First-principles data

[HSE06 on r²SCAN geometries] amorphous phase of In-Ga-Zn-O with 3:1:2 cation stoichiometry, O atom (bonded to 4 In at 2.10 to 2.32 Å), defect-free quenched configuration #7 (remark: such values missed their lab check; a learned potential made the glass; the sign means little, as η is near 1): ¹⁷O quadrupolar coupling constant C_Q = -1.87 MHz
[r²SCAN with semicore states] amorphous InGaZnO4 with a low mass density of 4.75 g cm⁻³, O atom (bonded to 2 In, 1 Ga and 1 Zn at 1.90 to 2.31 Å), defect-free quenched configuration #4 (remark: such values missed their lab check; a learned potential made the glass): ¹⁷O quadrupolar coupling constant C_Q = 2.90 MHz
[r²SCAN] amorphous In-Ga oxide (In:Ga = 1:1), O atom (neighbours Ga at 1.81 Å (which has 5 O), In at 2.06 Å (5 O), In at 2.10 Å (5 O); 2.47 Å from the defect) at interstitial H (charge -1; as H on metal; nearest metals Ga at 1.7 Å, In at 2.0 Å, Ga at 3.3 Å, In at 3.3 Å and In at 3.4 Å) (remark: such values missed their lab check; a learned potential made the glass; usually not the lowest form at this charge; the sign means little, as η is near 1): ¹⁷O quadrupolar coupling constant C_Q = -4.90 MHz, EFG asymmetry parameter η = 1
[LAK on r²SCAN geometries] amorphous Ga-Zn oxide (Ga:Zn = 5:1), O atom (bonded to 3 Ga; 2.34 Å from the defect) at interstitial H (charge -1; as a hydroxyl; nearest metals Ga at 2.3 Å, Ga at 2.4 Å, Ga at 2.4 Å, Ga at 2.9 Å and Ga at 3.0 Å) (remark: such values missed their lab check; a learned potential made the glass; metals trap two of the electrons, and in HSE06 such forms are almost never as stable as charge +1): ¹⁷O quadrupolar coupling constant C_Q = 5.31 MHz
[HSE06 on r²SCAN geometries] amorphous indium zinc oxide with an atomic In:Zn ratio of 1:2, O atom (bonded to 2 In and 1 Zn; to 3 In and 1 Zn without the defect; 3.18 Å from the defect) at an O vacancy holding one H (charge +1; as H on metal; the missing O was bonded to 3 In and 1 Zn; nearest metals Zn at 2.1 Å, In at 2.1 Å, In at 2.6 Å, In at 3.1 Å and In at 3.2 Å) (remark: such values missed their lab check; a learned potential made the glass): ¹⁷O quadrupolar coupling constant C_Q = 4.61 MHz
[HSE06 on r²SCAN geometries] amorphous In-Ga-Zn oxide (In:Ga:Zn = 1:3:2), O atom (bonded to 2 Ga and 1 Zn at 1.83 to 2.00 Å), defect-free, quenched sample 2 (remark: such values missed their lab check; a learned potential made the glass): ¹⁷O quadrupolar coupling constant C_Q = 5.53 MHz
[r²SCAN] amorphous In-Ga-Zn oxide (In:Ga:Zn = 2:1:1), O atom (neighbours Ga at 1.85 Å (which has 5 O), Zn at 2.10 Å (4 O), Zn at 2.10 Å (4 O), In at 2.17 Å (6 O); 2.37 Å from the defect) at interstitial H (charge -1; as H on metal; nearest metals In at 1.8 Å, Zn at 1.9 Å, Zn at 1.9 Å, Zn at 2.3 Å and Ga at 3.2 Å) (remark: such values missed their lab check; a learned potential made the glass; usually not the lowest form at this charge): ¹⁷O quadrupolar coupling constant C_Q = 3.36 MHz, EFG asymmetry parameter η = 0.66
[LAK on r²SCAN geometries] amorphous indium gallium oxide with an atomic In:Ga ratio of 2:1, O atom (bonded to 2 In and 1 Ga; 1.62 Å from the defect) at interstitial H (charge -1; as a hydroxyl; nearest metals In at 2.4 Å, In at 2.6 Å, In at 2.7 Å, In at 2.8 Å and Ga at 3.1 Å) (remark: such values missed their lab check; a learned potential made the glass; metals trap two of the electrons, and in HSE06 such forms are almost never as stable as charge +1): ¹⁷O quadrupolar coupling constant C_Q = -2.78 MHz
[LAK on r²SCAN geometries] amorphous gallium zinc oxide with an atomic Ga:Zn ratio of 1:1, O atom (bonded to 1 Ga and 2 Zn; 3.48 Å from the defect) at an O vacancy holding one H (charge -1; as H on metal; the missing O was bonded to 2 Ga and 2 Zn; nearest metals Ga at 1.3 Å, Zn at 1.8 Å, Zn at 2.1 Å, Zn at 3.2 Å and Zn at 3.4 Å) (remark: such values missed their lab check; a learned potential made the glass; metals trap two of the electrons, and in HSE06 such forms are almost never as stable as charge +1): ¹⁷O quadrupolar coupling constant C_Q = 4.12 MHz
[r²SCAN] amorphous In-Ga oxide (In:Ga = 3:1), O atom (neighbours In at 2.15 Å (which has 5 O), In at 2.16 Å (5 O), In at 2.30 Å (6 O), In at 2.33 Å (6 O); 1.95 Å from the defect) at an O vacancy (charge +2; the missing O was bonded to 4 In; nearest metals In at 2.0 Å, In at 2.2 Å, In at 2.3 Å, In at 3.0 Å and Ga at 3.2 Å) (remark: such values missed their lab check; a learned potential made the glass): ¹⁷O quadrupolar coupling constant C_Q = -2.82 MHz, EFG asymmetry parameter η = 0.63
[LAK on r²SCAN geometries] amorphous phase of In-Ga-Zn-O with 3:2:1 cation stoichiometry, O atom (bonded to 1 In, 2 Ga and 1 Zn; 3.17 Å from the defect) at an O vacancy holding one H (charge +1; as H on metal; the missing O was bonded to 2 In and 2 Ga; nearest metals In at 2.0 Å, Ga at 2.3 Å, In at 2.3 Å, Ga at 2.4 Å and In at 2.9 Å) (remark: such values missed their lab check; a learned potential made the glass): ¹⁷O quadrupolar coupling constant C_Q = 3.29 MHz
[LAK on r²SCAN geometries] amorphous phase of In-Ga-Zn-O with 1:3:6 cation stoichiometry, O atom (bonded to 1 In, 1 Ga and 2 Zn; 3.35 Å from the defect) at interstitial H (charge +1; as a hydroxyl; nearest metals Ga at 2.4 Å, Zn at 2.4 Å, Zn at 2.6 Å, Ga at 3.2 Å and Zn at 3.4 Å) (remark: such values missed their lab check; a learned potential made the glass): ¹⁷O quadrupolar coupling constant C_Q = -1.70 MHz
[HSE06 on r²SCAN geometries] amorphous phase of In-Ga-Zn-O with 3:1:1 cation stoichiometry, O atom (of a hydroxyl; neighbours Ga at 2.04 Å (which has 5 O), In at 2.28 Å (5 O), In at 2.34 Å (6 O); H at 0.979 Å; 0.98 Å from the defect) at interstitial H (charge +1; as a hydroxyl; nearest metals Ga at 2.5 Å, Zn at 2.6 Å, In at 2.7 Å, In at 2.9 Å and In at 3.1 Å) (remark: such values missed their lab check; a learned potential made the glass): ¹⁷O quadrupolar coupling constant C_Q = -5.65 MHz, EFG asymmetry parameter η = 0.66
[r²SCAN] amorphous Ga2O3, O atom (bonded to 3 Ga; 3.11 Å from the defect) at an O vacancy (charge 0; the missing O was bonded to 3 Ga; nearest metals Ga at 1.3 Å, Ga at 1.7 Å, Ga at 3.0 Å, Ga at 3.2 Å and Ga at 3.3 Å) (remark: such values missed their lab check; a learned potential made the glass; includes a lasting rearrangement of the glass): ¹⁷O quadrupolar coupling constant C_Q = 5.80 MHz, EFG asymmetry parameter η = 0.59
[r²SCAN with semicore states] amorphous In2O3, O atom (bonded to 4 In at 2.12 to 2.27 Å), defect-free, quenched sample 1 (remark: such values missed their lab check; a learned potential made the glass): ¹⁷O quadrupolar coupling constant C_Q = 2.44 MHz
[r²SCAN] amorphous indium zinc oxide with an atomic In:Zn ratio of 1:5, O atom (bonded to 1 In and 3 Zn; 2.39 Å from the defect) at an O vacancy (charge +2; the missing O was bonded to 4 Zn; nearest metals Zn at 1.9 Å, Zn at 2.3 Å, Zn at 2.3 Å, Zn at 2.6 Å and Zn at 3.1 Å) (remark: such values missed their lab check; a learned potential made the glass): ¹⁷O quadrupolar coupling constant C_Q = 1.42 MHz, EFG asymmetry parameter η = 0.52